formula, space group, method, remark, volume [Å3/atom]
BaSeS, Cmcm, r2SCAN+D3(BJ), -, 30
Ba3Fe2O8, R-3m, GGA-PBEsol, -, 15
CdHg4SeS3Te, C222, Stillinger-Weber (force field), -, 27
BaMgO2, P3_121, LAK, -, 17
Pt6Zn2Pb3Sb, Pm, SevenNet-l3i5 (machine-learned potential), doubtful: it relaxed to a cell whose proportions differ from the given one's by over 8%, 21
BiInSe3, Pnma, HSE06, -, 29
Cr4AgZnSe8, F-43m, r²SCAN, -, 21
BaNi3, R-3m, SevenNet-l3i5 (machine-learned potential), -, 19
Pb3STe2, C2/m, r²SCAN, -, 32
Mg2Zn8Se2Te3S5, Pm, r²SCAN, -, 23
Ca4Ag2Ga, R-3m, r2SCAN+rVV10, -, 28
Sr3Au2Ga4, C2/m, r²SCAN, -, 25